Relaxed structures from a DFT study of interstitial Ta at the perfect 60° dislocation in Si (Fd-3m)

They can include metastable forms and reference structures, such as a clean host or a free molecule. Learned potentials proposed many of the starting structures, and made any amorphous part.

The defect in the dipole's cell (Si576Ta, charge +2), relaxed in r2SCAN:
577
Lattice="18.2425 -18.9558 -1.0481 21.6862 18.9558 0.6063 0 0 15.3992" pbc="T T T"
Si 23.789 -0.396 -0.22
Si 25.901 0.496 -0.195
Si 22.078 -3.566 -0.058
Si 17.626 -2.76 -0.069
Si 24.269 -2.731 -0.071
Si 19.822 -16.202 0.01
Si 22.108 -15.405 0.022
Si 20.046 -6.727 0.044
Si 22.257 -5.931 0.041
Si 15.475 -3.599 0.002
Si 15.479 -15.434 0.066
Si 15.634 -13.083 0.135
Si 22.273 -13.036 0.07
Si 17.84 -12.254 0.087
Si 24.548 -12.276 0.11
Si 17.888 -9.894 0.104
Si 24.595 -9.882 0.104
Si 20.1 -9.091 0.078
Si 13.499 -6.838 0.143
Si 26.846 -6.666 0.109
Si 15.642 -5.953 0.082
Si 29.146 -3.296 0.101
Si 11.301 -3.177 0.14
Si 13.538 -9.157 0.173
Si 26.855 -9.09 0.16
Si 29.094 -5.764 0.195
Si 11.337 -9.89 0.342
Si 10.894 -0.93 0.329
Si 31.579 -2.632 0.364
Si 9.132 -6.142 0.48
Si 38.798 -0.424 0.515
Si 32.238 -0.322 0.452
Si 34.511 0.398 0.52
Si 6.917 -6.783 0.606
Si 9.148 -3.858 0.591
Si 34.946 2.732 0.731
Si 4.998 -2.745 0.758
Si 30.787 3.822 0.889
Si 33.018 6.758 0.879
Si 5.439 -0.411 0.97
Si 7.712 0.31 1.038
Si 1.148 0.411 0.975
Si 30.8 6.112 1
Si 8.401 2.618 1.132
Si 28.6 9.868 1.14
Si 29.044 0.864 1.156
Si 28.633 3.125 1.327
Si 10.842 3.286 1.339
Si 10.842 5.738 1.293
Si 26.437 6.825 1.331
Si 13.089 9.056 1.314
Si 26.399 9.143 1.308
Si 24.427 3.64 1.436
Si 17.672 5.915 1.431
Si 24.279 5.984 1.385
Si 13.093 6.631 1.358
Si 19.882 6.714 1.428
Si 19.834 9.077 1.401
Si 15.343 9.86 1.376
Si 22.043 9.888 1.375
Si 22.097 12.246 1.397
Si 15.392 12.254 1.377
Si 17.666 13.02 1.416
Si 24.306 13.069 1.35
Si 24.466 15.42 1.423
Si 15.618 2.727 1.492
Si 22.295 2.767 1.525
Si 17.826 3.55 1.51
Si 17.835 15.388 1.469
Si 20.12 16.19 1.479
Si 13.976 -0.457 1.67
Si 20.546 -0.4 1.729
Si 16.114 0.39 1.659
Si 22.725 0.429 1.701
Si 25.52 -3.569 1.792
Si 20.938 -2.749 1.85
Si 27.09 -0.194 1.758
Si 18.755 -15.403 1.946
Si 18.752 -3.567 1.876
Si 14.376 -2.807 1.92
Si 27.805 -2.739 1.945
Si 16.519 -16.239 1.971
Si 18.927 -13.042 2.002
Si 21.166 -12.245 1.996
Si 21.217 -9.877 2.003
Si 16.796 -9.1 2.034
Si 23.456 -9.095 2.019
Si 16.739 -6.746 2.009
Si 23.418 -6.717 1.975
Si 18.926 -5.928 1.962
Si 25.657 -5.929 2.012
Si 12.364 -3.909 2.045
Si 14.572 -12.266 2.067
Si 14.61 -9.929 2.095
Si 27.978 -9.934 2.105
Si 30.232 -6.631 2.141
Si 12.438 -6.19 2.12
Si 10.239 -9.164 2.304
Si 32.52 -5.887 2.252
Si 32.647 -3.503 2.304
Si 31.168 0.691 2.279
Si 10.233 -6.865 2.367
Si 34.994 -2.764 2.359
Si 35.504 -0.433 2.442
Si 8.131 -2.95 2.549
Si 37.772 0.38 2.458
Si 5.868 -5.963 2.553
Si 5.944 -3.637 2.653
Si 33.947 3.606 2.672
Si 10.848 -0.897 2.773
Si 31.741 2.921 2.762
Si 34.05 5.936 2.776
Si 2.193 -0.397 2.9
Si 4.48 0.404 2.937
Si 8.571 -0.668 2.959
Si 4.954 2.741 2.995
Si 29.721 6.829 2.975
Si 29.7 9.132 3.037
Si 7.3 3.462 3.059
Si 7.42 5.852 3.091
Si 27.554 6.058 3.236
Si 9.71 6.59 3.195
Si 11.965 9.892 3.22
Si 25.309 9.936 3.227
Si 12.148 2.623 3.32
Si 14.284 5.877 3.305
Si 16.517 6.692 3.344
Si 23.176 6.747 3.317
Si 16.481 9.072 3.31
Si 23.131 9.099 3.295
Si 18.719 9.861 3.326
Si 18.775 12.229 3.338
Si 25.348 12.263 3.263
Si 21.014 13.033 3.332
Si 25.53 2.966 3.401
Si 14.393 3.494 3.382
Si 21.168 3.564 3.439
Si 27.681 3.728 3.365
Si 20.998 5.923 3.36
Si 21.195 15.393 3.393
Si 23.439 16.221 3.374
Si 12.692 0.306 3.499
Si 18.985 2.753 3.457
Si 17.219 -0.422 3.626
Si 23.936 -0.344 3.64
Si 19.382 0.406 3.618
Si 24.271 -2.773 3.742
Si 26.068 0.715 3.725
Si 15.484 -3.605 3.846
Si 22.063 -3.572 3.815
Si 17.632 -2.765 3.789
Ta 26.541 -1.834 3.838
Si 19.822 -16.199 3.861
Si 15.463 -15.433 3.902
Si 22.104 -15.399 3.871
Si 22.271 -13.033 3.919
Si 17.841 -12.253 3.934
Si 20.106 -9.087 3.927
Si 20.054 -6.719 3.893
Si 15.64 -5.96 3.937
Si 22.28 -5.941 3.896
Si 11.222 -2.997 3.853
Si 15.629 -13.078 3.973
Si 24.545 -12.275 3.958
Si 17.891 -9.891 3.953
Si 24.591 -9.885 3.955
Si 26.851 -9.103 4.012
Si 13.511 -6.879 4.047
Si 26.841 -6.688 3.96
Si 29.083 -5.814 4.046
Si 29.112 -3.393 3.999
Si 13.54 -9.19 4.052
Si 11.332 -9.916 4.198
Si 31.52 -2.648 4.217
Si 32.067 -0.313 4.218
Si 9.14 -6.097 4.318
Si 34.411 0.405 4.332
Si 6.926 -6.758 4.447
Si 9.139 -3.8 4.415
Si 38.81 -0.429 4.37
Si 5.021 -2.747 4.624
Si 34.92 2.732 4.564
Si 33.005 6.729 4.737
Si 1.136 0.416 4.819
Si 30.782 3.757 4.769
Si 5.539 -0.422 4.86
Si 30.789 6.062 4.864
Si 7.882 0.289 4.976
Si 8.434 2.625 4.993
Si 28.602 9.89 4.984
Si 10.848 5.744 5.149
Si 26.426 6.854 5.131
Si 26.396 9.167 5.129
Si 10.856 3.295 5.198
Si 24.281 5.977 5.242
Si 13.096 6.634 5.211
Si 13.09 9.058 5.168
Si 15.345 9.858 5.228
Si 22.044 9.887 5.229
Si 15.396 12.249 5.23
Si 22.098 12.247 5.25
Si 24.311 13.066 5.211
Si 15.607 2.726 5.34
Si 28.697 2.927 5.33
Si 17.668 5.91 5.283
Si 19.88 6.71 5.282
Si 19.834 9.076 5.253
Si 17.669 13.015 5.266
Si 17.845 15.38 5.321
Si 24.479 15.42 5.286
Si 20.125 16.186 5.328
Si 22.29 2.753 5.375
Si 17.822 3.543 5.363
Si 24.419 3.626 5.354
Si 13.842 -0.503 5.493
Si 20.554 -0.404 5.547
Si 16.009 0.378 5.494
Si 22.728 0.407 5.536
Si 18.756 -3.572 5.726
Si 20.939 -2.749 5.731
Si 27.2 -0.223 5.723
Si 16.505 -16.233 5.813
Si 18.748 -15.405 5.794
Si 21.165 -12.246 5.847
Si 23.424 -6.719 5.839
Si 18.934 -5.931 5.814
Si 12.29 -3.741 5.807
Si 14.377 -2.811 5.757
Si 18.924 -13.044 5.852
Si 14.593 -12.278 5.922
Si 21.217 -9.877 5.856
Si 16.802 -9.098 5.885
Si 23.458 -9.099 5.875
Si 16.748 -6.743 5.858
Si 12.388 -6.066 5.935
Si 25.674 -5.946 5.872
Si 25.597 -3.589 5.859
Si 27.828 -2.795 5.914
Si 14.629 -9.952 5.954
Si 27.978 -9.928 5.963
Si 30.235 -6.63 5.998
Si 10.24 -9.149 6.144
Si 32.522 -5.878 6.096
Si 32.659 -3.489 6.14
Si 10.223 -6.846 6.206
Si 35 -2.758 6.198
Si 31.398 0.645 6.238
Si 35.468 -0.421 6.255
Si 37.754 0.384 6.288
Si 5.886 -5.958 6.408
Si 8.191 -2.95 6.421
Si 5.988 -3.629 6.516
Si 29.123 0.829 6.459
Si 33.997 3.621 6.536
Si 31.808 2.935 6.639
Si 34.071 5.946 6.632
Si 2.173 -0.393 6.731
Si 4.441 0.416 6.747
Si 4.953 2.747 6.837
Si 29.707 6.844 6.815
Si 8.771 -0.726 6.916
Si 7.3 3.477 6.9
Si 7.419 5.862 6.938
Si 29.701 9.145 6.877
Si 9.709 6.597 7.046
Si 27.575 3.877 7.135
Si 27.504 6.162 7.055
Si 23.137 9.1 7.148
Si 11.966 9.894 7.079
Si 25.327 9.912 7.086
Si 25.366 12.249 7.117
Si 12.15 2.592 7.178
Si 14.389 3.484 7.235
Si 14.28 5.869 7.158
Si 21.009 5.918 7.209
Si 16.513 6.687 7.195
Si 23.187 6.749 7.176
Si 16.479 9.067 7.161
Si 18.716 9.859 7.176
Si 18.772 12.226 7.189
Si 21.01 13.031 7.182
Si 21.188 15.39 7.243
Si 23.425 16.225 7.218
Si 18.989 2.75 7.308
Si 25.542 2.83 7.272
Si 21.173 3.555 7.295
Si 17.22 -0.418 7.438
Si 12.752 0.279 7.421
Si 19.398 0.404 7.448
Si 23.809 -0.406 7.508
Si 25.919 0.492 7.548
Si 17.625 -2.76 7.632
Si 19.822 -16.201 7.71
Si 22.108 -15.404 7.721
Si 20.051 -6.724 7.746
Si 22.265 -5.93 7.745
Si 15.474 -3.599 7.699
Si 22.108 -3.564 7.662
Si 24.316 -2.736 7.671
Si 15.482 -15.432 7.765
Si 15.636 -13.081 7.834
Si 22.274 -13.036 7.77
Si 17.842 -12.252 7.787
Si 24.549 -12.276 7.812
Si 17.89 -9.892 7.804
Si 24.598 -9.882 7.81
Si 20.102 -9.089 7.779
Si 13.5 -6.835 7.842
Si 26.855 -6.668 7.827
Si 15.643 -5.951 7.781
Si 11.299 -3.178 7.838
Si 13.541 -9.153 7.872
Si 26.857 -9.091 7.873
Si 29.1 -5.754 7.888
Si 29.154 -3.28 7.893
Si 11.341 -9.883 8.042
Si 10.893 -0.93 8.027
Si 31.586 -2.628 8.073
Si 9.13 -6.143 8.179
Si 38.799 -0.423 8.215
Si 32.252 -0.32 8.167
Si 34.521 0.4 8.226
Si 6.916 -6.785 8.305
Si 9.146 -3.859 8.289
Si 34.949 2.734 8.431
Si 4.998 -2.746 8.458
Si 30.792 3.841 8.599
Si 33.024 6.767 8.579
Si 5.439 -0.411 8.669
Si 7.712 0.31 8.738
Si 1.148 0.412 8.674
Si 30.809 6.126 8.702
Si 8.401 2.618 8.833
Si 28.598 9.865 8.839
Si 29.051 0.914 8.884
Si 28.638 3.162 9.045
Si 10.842 3.286 9.04
Si 10.841 5.738 8.996
Si 26.437 6.814 9.032
Si 13.089 9.054 9.021
Si 26.399 9.134 9.005
Si 24.306 13.069 9.049
Si 17.672 5.914 9.13
Si 24.285 5.957 9.099
Si 13.093 6.63 9.062
Si 19.882 6.712 9.126
Si 19.835 9.076 9.099
Si 15.344 9.859 9.077
Si 22.043 9.889 9.076
Si 22.097 12.246 9.097
Si 15.394 12.252 9.077
Si 17.667 13.02 9.116
Si 24.466 15.42 9.122
Si 15.617 2.726 9.191
Si 22.3 2.751 9.235
Si 17.824 3.549 9.211
Si 24.44 3.609 9.185
Si 17.841 15.387 9.171
Si 20.124 16.191 9.179
Si 13.975 -0.457 9.367
Si 20.529 -0.413 9.422
Si 16.113 0.389 9.355
Si 22.703 0.406 9.424
Si 27.176 -0.277 9.475
Si 18.757 -15.4 9.645
Si 18.751 -3.571 9.571
Si 25.543 -3.5 9.627
Si 14.374 -2.807 9.617
Si 20.936 -2.761 9.561
Si 16.521 -16.237 9.67
Si 18.929 -13.04 9.702
Si 21.168 -12.24 9.695
Si 21.22 -9.872 9.704
Si 16.796 -9.1 9.734
Si 23.459 -9.084 9.721
Si 16.738 -6.747 9.707
Si 23.422 -6.704 9.683
Si 18.923 -5.931 9.662
Si 25.656 -5.887 9.715
Si 12.362 -3.909 9.743
Si 27.775 -2.592 9.711
Si 14.575 -12.264 9.767
Si 14.612 -9.927 9.794
Si 27.979 -9.931 9.815
Si 30.233 -6.614 9.843
Si 12.437 -6.191 9.819
Si 10.237 -9.164 10.004
Si 32.525 -5.883 9.95
Si 32.662 -3.499 10.005
Si 31.178 0.709 9.983
Si 10.232 -6.865 10.066
Si 35.003 -2.763 10.059
Si 35.511 -0.431 10.147
Si 8.131 -2.951 10.248
Si 37.777 0.381 10.159
Si 5.869 -5.964 10.252
Si 5.945 -3.638 10.353
Si 33.956 3.614 10.373
Si 10.85 -0.897 10.473
Si 31.752 2.936 10.465
Si 34.055 5.943 10.476
Si 2.194 -0.397 10.6
Si 4.481 0.405 10.637
Si 8.572 -0.669 10.659
Si 4.954 2.742 10.695
Si 29.715 6.827 10.675
Si 29.698 9.129 10.737
Si 7.3 3.462 10.76
Si 7.421 5.853 10.793
Si 27.547 6.051 10.942
Si 9.711 6.591 10.899
Si 11.963 9.903 10.922
Si 25.31 9.935 10.924
Si 12.149 2.622 11.02
Si 14.284 5.875 11.006
Si 16.518 6.692 11.043
Si 23.178 6.748 11.016
Si 16.482 9.071 11.01
Si 23.132 9.098 10.994
Si 18.719 9.861 11.024
Si 18.776 12.229 11.037
Si 25.349 12.261 10.96
Si 21.014 13.036 11.031
Si 25.546 2.811 11.118
Si 14.394 3.493 11.082
Si 21.163 3.564 11.136
Si 27.639 3.727 11.072
Si 20.999 5.923 11.057
Si 21.197 15.394 11.093
Si 23.441 16.221 11.074
Si 12.694 0.305 11.198
Si 18.982 2.751 11.156
Si 17.213 -0.424 11.323
Si 19.374 0.404 11.315
Si 23.915 -0.39 11.367
Si 26.074 0.503 11.398
Si 15.481 -3.605 11.543
Si 22.101 -3.556 11.505
Si 17.627 -2.767 11.483
Si 24.315 -2.739 11.515
Si 19.823 -16.197 11.561
Si 15.466 -15.433 11.602
Si 22.105 -15.396 11.571
Si 22.272 -13.03 11.619
Si 17.84 -12.254 11.634
Si 20.101 -9.088 11.626
Si 20.049 -6.723 11.591
Si 15.641 -5.959 11.636
Si 22.262 -5.924 11.591
Si 11.224 -2.998 11.552
Si 15.63 -13.079 11.673
Si 24.546 -12.269 11.657
Si 17.889 -9.893 11.652
Si 24.594 -9.877 11.654
Si 26.849 -9.079 11.713
Si 13.512 -6.876 11.746
Si 26.839 -6.652 11.666
Si 29.086 -5.758 11.737
Si 29.077 -3.305 11.693
Si 13.543 -9.186 11.751
Si 11.337 -9.908 11.897
Si 31.51 -2.64 11.9
Si 32.068 -0.307 11.919
Si 9.141 -6.097 12.017
Si 34.41 0.408 12.032
Si 6.927 -6.757 12.147
Si 9.141 -3.799 12.115
Si 38.813 -0.429 12.071
Si 5.022 -2.747 12.324
Si 34.925 2.732 12.263
Si 33.013 6.74 12.436
Si 1.139 0.417 12.519
Si 30.798 3.781 12.471
Si 5.54 -0.422 12.559
Si 30.798 6.079 12.563
Si 7.883 0.289 12.675
Si 8.434 2.624 12.693
Si 28.602 9.891 12.684
Si 10.849 5.741 12.849
Si 26.422 6.861 12.83
Si 26.395 9.171 12.829
Si 10.858 3.293 12.898
Si 24.285 5.966 12.933
Si 13.096 6.636 12.91
Si 13.09 9.063 12.867
Si 15.346 9.859 12.927
Si 22.043 9.892 12.924
Si 15.396 12.25 12.929
Si 22.098 12.249 12.948
Si 24.312 13.066 12.91
Si 15.608 2.724 13.04
Si 28.711 2.981 13.024
Si 24.426 3.616 13.014
Si 17.669 5.911 12.982
Si 19.879 6.713 12.978
Si 19.834 9.078 12.951
Si 17.67 13.015 12.966
Si 17.85 15.38 13.021
Si 24.48 15.42 12.985
Si 20.128 16.187 13.028
Si 22.287 2.763 13.07
Si 17.821 3.544 13.061
Si 13.845 -0.503 13.194
Si 20.535 -0.412 13.247
Si 16.011 0.377 13.195
Si 22.693 0.42 13.221
Si 18.747 -3.574 13.42
Si 20.925 -2.76 13.4
Si 27.221 -0.302 13.402
Si 16.506 -16.233 13.514
Si 18.749 -15.404 13.495
Si 21.165 -12.244 13.547
Si 23.414 -6.709 13.529
Si 18.928 -5.932 13.511
Si 12.292 -3.741 13.508
Si 25.526 -3.511 13.472
Si 14.379 -2.811 13.457
Si 18.924 -13.043 13.552
Si 14.591 -12.279 13.622
Si 21.216 -9.875 13.554
Si 16.8 -9.099 13.584
Si 23.455 -9.089 13.57
Si 16.745 -6.745 13.558
Si 12.389 -6.065 13.635
Si 25.648 -5.894 13.569
Si 27.761 -2.621 13.56
Si 14.628 -9.953 13.654
Si 27.978 -9.925 13.655
Si 30.231 -6.611 13.687
Si 10.241 -9.147 13.844
Si 32.521 -5.874 13.794
Si 32.653 -3.484 13.826
Si 10.224 -6.845 13.906
Si 34.997 -2.757 13.893
Si 31.365 0.649 13.931
Si 35.468 -0.42 13.953
Si 37.754 0.385 13.989
Si 5.886 -5.957 14.107
Si 8.193 -2.95 14.122
Si 29.084 0.88 14.109
Si 5.989 -3.628 14.216
Si 33.999 3.619 14.234
Si 31.813 2.93 14.332
Si 34.07 5.945 14.331
Si 2.174 -0.394 14.432
Si 4.442 0.416 14.447
Si 4.953 2.747 14.536
Si 29.707 6.847 14.514
Si 8.772 -0.726 14.616
Si 7.3 3.478 14.599
Si 7.42 5.864 14.636
Si 29.702 9.147 14.578
Si 9.71 6.599 14.742
Si 27.57 3.892 14.831
Si 27.501 6.175 14.756
Si 23.136 9.105 14.842
Si 11.962 9.906 14.773
Si 25.326 9.916 14.785
Si 25.366 12.252 14.816
Si 12.151 2.591 14.878
Si 25.535 2.834 14.934
Si 14.39 3.483 14.934
Si 14.281 5.869 14.856
Si 21.006 5.927 14.907
Si 16.513 6.688 14.894
Si 23.185 6.757 14.857
Si 16.479 9.067 14.86
Si 18.716 9.859 14.876
Si 18.772 12.226 14.889
Si 21.01 13.032 14.882
Si 21.189 15.39 14.944
Si 23.426 16.225 14.918
Si 18.989 2.753 15.006
Si 21.17 3.568 14.984
Si 17.222 -0.417 15.144
Si 12.754 0.279 15.122
Si 19.399 0.407 15.15
